Calculated properties

formula; symmetry; case; method; remark; surface energy γ [J/m^2]
BaCd; Pm-3m; (211)-oriented surface; r²SCAN+rVV10; perhaps lowered by a distortion; 0.6
hexagonal Al4SiC4; -; (10-10)-oriented surface; r2SCAN meta-GGA; -; 1.8
TlTiSbO6; P312; (10-11) surface; r²SCAN+U+rVV10; may be polar; 1.2
Nb2FeB2; P4/mbm; (100)-oriented surface; r2SCAN meta-GGA; -; 3.3
Zn2Si2SbAs3; C2; (11-1) surface; r2SCAN meta-GGA; -; 0.7
(C2SF7)(AsF6); P2_1/c; (001)-oriented surface; r²SCAN+rVV10; perhaps lowered by a distortion; 0.1
AlTa4Te8; F-43m; (100)-oriented surface; r2SCAN meta-GGA; -; 0.3
ZrOsSi; Pnma; (001)-oriented surface; r2SCAN meta-GGA; -; 2.6
Y2Si3O3N4 melilite; -; (101)-oriented surface; r2SCAN meta-GGA; -; 1.7
MgZnS2; Pna2_1; (320)-oriented surface; r2SCAN meta-GGA; -; 0.6
MgHg2Te3; Imm2; (100) surface; r²SCAN+rVV10; -; 0.3
Zr2Ir; I4/mcm; (110)-oriented surface; r2SCAN meta-GGA; -; 1.9